Computed values

At the LDA level, a sheet of TaS2 shows a work function Φ of 6.19 eV.